[r2SCAN+rVV10] a single Pt adatom on Mo(211) (remark: the slab's magnetism may be an artefact): distance to the nearest Mo atom (at the easiest hop's saddle) = 2.57 Å, height above the clean surface's outermost atom (at the easiest hop's saddle) = 1.33 Å, Bader charge (at the easiest hop's saddle) = -0.88 e, magnitude of its Hirshfeld spin moment (at the easiest hop's saddle) = 0.01 μB
[BEEF-vdW on rescaled rev-vdW-DF2 geometries] palladium replacing one molybdenum atom 0.1 Å below the tetragonal MoSi₂(110) surface terminated by molybdenum and silicon (remark: the same calculation in rev-vdW-DF2 missed its lab check on pure metals): substitution energy (Pd taken from solid Pd, Mo returned to solid Mo) = -0.72 eV, segregation energy (from the like site 4.6 Å deep, negative if this site is favored) = -2.92 eV
[harmonic transition-state theory on RPBE//rev-vdW-DF2] the reaction Si2Cl6* → SiCl2SiCl3* + Cl* on Si-terminated Mo3Si(110) precovered with 7.4 Cl per nm², 1.35 nm² cell (remark: the barrier may be too high, as the path starts above the reactants' lowest state; the layer rearranges into a higher form than its reference, and a lower one may exist; may be too fast, as any rise to the separated fragments isn't counted): log10 of the reaction probability per collision from the gas (300 °C, if the layer doesn't block it) = -40.9
[HISS] Zn_In near the a-HfO₂/a-In₂O₃ interface, a-In₂O₃ side of interface 1, d = 3.1 Å (remark: one site in one model; the glass itself may hold the carrier; includes a wider rearrangement of the stack; involves a charge at which the stack's own anions bond to each other; the same calculation in HSE06 missed its lab check): transition level above valence band of amorphous In2O3 (+2/+1) = 0.88 eV
[optB88-vdW//rev-vdW-DF2] reaction SiH4* + F* → SiH3* + HF* on Si-terminated IrSi(011) (axes b < a < c) precovered with 5.1 F per nm², in-plane cell area 1.57 nm² (remark: the same calculation in rev-vdW-DF2 missed its lab check on clean surfaces' barriers; the barrier may be too high, as the path starts above the reactants' lowest state; DFT didn't follow the whole path; the clean surface's value is doubtful): energy of the transition state less that on the clean surface, both relative to the gas = 0.42 eV
[LDA] polar orthorhombic HfO₂ (space group Pca2_1) with 6.25% of the cations replaced by Al and 3.12% of the anions replaced by H, stress-free, one Hf₃₀Al₂O₆₂H₂ SQS, monodomain, 1 = long axis, 3 = polarization direction with fluorite as the nonpolar reference (remark: not checked against measurements): elastic constant C44 = 95 GPa, elastic constant C55 = 87 GPa, elastic constant C66 = 132 GPa
[HSE06] O interstitial near the interfaces of Hf₀.₅Zr₀.₅O₂ on SiO₂ on Si(001), 0.1 Å into the amorphous Hf0.5Zr0.5O2 from interface 2, the first interface of SiO2 with Hf0.5Zr0.5O2, bonded to 1 Si + 2 Zr at charge 0, bonded to 1 Si + 2 Zr at charge -2 (remark: one site in one model; one charge is only metastable; the defect moves or rebonds away from this site; its depth differs with its charge; this method missed its lab check): transition level above valence band of Si (0/-2) = -1.54 eV, transition level below conduction band of Si (0/-2) = 2.67 eV, transition level above valence band of amorphous SiO2 (0/-2) = 1.93 eV, transition level below conduction band of amorphous SiO2 (0/-2) = 5.54 eV, transition level above valence band of amorphous Hf0.5Zr0.5O2 (0/-2) = 1.56 eV, transition level below conduction band of amorphous Hf0.5Zr0.5O2 (0/-2) = 3.75 eV
[binary-encounter-Bethe (BEB) theory on G0W0 levels//ωB97X-D3(BJ)] gaseous GaMe(Me-amd), name: (N,N'-dimethylacetamidinato)(methyl)gallium (remark: not checked against measurements): total electron-impact ionization cross section at 50 eV = 21.4 Å², total electron-impact ionization cross section at 70 eV = 22.6 Å², total electron-impact ionization cross section at 100 eV = 21.9 Å², total electron-impact ionization cross section at 200 eV = 17.6 Å², total electron-impact ionization cross section at 500 eV = 10.6 Å², total electron-impact ionization cross section at 1000 eV = 6.51 Å²
[transition-state theory with Eckart tunneling on PBE0-D3(BJ)//ωB97X-D3(BJ)] gas-phase silylation Sc(Me-amd)3 + SiH4 → Sc(Me-amd)2(SiH3) + HMe-amd, HMe-amd: N,N'-dimethylacetamidine, Me-amd: N,N'-dimethylacetamidinate (remark: not checked against measurements): log10 of the rate constant in cm³ molecule⁻¹ s⁻¹ (100 °C, high-pressure limit) = -27.4, log10 of the rate constant in cm³ molecule⁻¹ s⁻¹ (200 °C, high-pressure limit) = -23.0, log10 of the rate constant in cm³ molecule⁻¹ s⁻¹ (300 °C, high-pressure limit) = -21.0, log10 of the rate constant in cm³ molecule⁻¹ s⁻¹ (400 °C, high-pressure limit) = -19.7
[PW6B95-D3(BJ)//ωB97X-D3(BJ)] the gas-phase oxidative addition MoBr4 + CH3CH2I → Mo(C2H5)Br4I (remark: the same calculation in ωB97M-V missed its lab check on transition metals' reaction enthalpies): reaction enthalpy at 298 K = 102.8 kJ/mol
[transition-state theory on PBEsol] a single Ag adatom at an A step (with a square microfacet) of Rh(111) (remark: the same calculation in r2SCAN+rVV10 missed its lab check on barriers; only a scale, as the barrier is under 3 kT): rate per path of hopping on the terrace (100 °C) = 7.9e+10 s⁻¹, rate per path of hopping on the terrace (250 °C) = 1.8e+11 s⁻¹, rate per path of hopping on the terrace (400 °C) = 2.8e+11 s⁻¹
[rev-vdW-DF2] Ir(Me-amd)(CO)2 adsorbed on Ir(111) precovered with 23.6 B per nm², 1.61 nm² cell, Me-amd: N,N'-dimethylacetamidinate (remark: the surface itself rearranges; the layer rearranges into a higher form than its reference, and a lower one may exist; the search may have missed a lower arrangement of the layer): shortest bond from adsorbate Ir to surface B = 2.14 Å, shortest bond from adsorbate C to surface B = 1.54 Å, shortest bond from adsorbate O to surface B = 1.49 Å, longest Ir-N bond length within the adsorbate = 2.15 Å, longest C-N bond length within the adsorbate = 1.44 Å, C-C bond length within the adsorbate = 1.49 Å
[harmonic transition-state theory on rev-vdW-DF2] the reaction Al(CH3CH(CH2)CH3)3* → Al(CH3CH(CH2)CH3)2* + CH3CH(CH2)CH3* on Al/Sc-terminated Al3Sc(111) precovered with 2.5 CH3CH(CH2)CH3 per nm², 2.03 nm² cell (remark: this method missed its lab check on clean surfaces' barriers; any barrier to entering the layer is left out; may be too fast, as any rise to the separated fragments isn't counted): log10 of the reaction probability per collision from the gas (300 °C, if the layer doesn't block it) = -1.3
[r2SCAN on r2SCAN+rVV10 geometries] Gd_Hf at the head-to-tail 90° (011) DW in o-Hf₀.₅Zr₀.₅O₂ (Pca21), a twin that exchanges b and c, by the operation (a,c,b), cations ordered in planes that alternate along a, charge -1, defect at (0, 0, 0) of the non-polar parent's cell, one defect per 75 Å² of wall (remark: not checked against measurements; the periodic cell distorts the wall's potential step; the wall slides freely from some places; a deeper place may be missing; uncorrected for its images' field, which can attract the wall): binding energy to the wall (positive if they attract) = 0.068 eV
[DD-PBE0 on HSE06 geometries] monoclinic indium gallium zinc oxide InGaZnO₄ [P2/m], indium vacancy complexed with a nitrogen substitutional on oxygen (VIn–NO), Ga and Zn ordered in rows, charge -1, spin 1/2, on the In site with 6 O at a mean 2.19 Å and the O site with 1 Ga and 3 In at a mean 2.15 Å, about C1 symmetry, nucleus: Ga with 4 O at 1.83 to 2.09 Å and 1 N at 2.00 Å, 2.0 Å from the atom with the most spin (remark: this charge is never the stable one; the isotropic part lacks core polarization): isotropic ⁶⁹Ga hyperfine coupling a = -75.5 MHz, axial ⁶⁹Ga hyperfine coupling b (A∥ = a + 2b) = 2.44 MHz
[optB86b-vdW on r2SCAN geometries] Ta4N5 [I4/m], Sc on Ta's site (remark: not checked against measurements): solution energy (against bulk Sc and bulk Ta) = -1.78 eV